DFT results

r²SCAN ΔSCF on r²SCAN+rVV10 geometries predicts that a C atom (in C12H31MoN4; bonded to 3 H and C; one of 6 alike) of reacted Mo(NtBu)2(NMe2)2 (turned into C12H31MoN4 (with H from the slab, on O)) on amorphous SiO₂ surface at a coverage of 4.1 OH per nm² (coverage 0.34 per nm²) (remark: its lab check passed, but had no case like this; one small patch, and a learned potential made the glass; the surface is metastable, as it has a lower form; other products may be lower) has a binding energy E_b of the carbon 1s level with respect to the vacuum level of the surface without adsorbates (calibrated to one measured line) of 289.85 eV.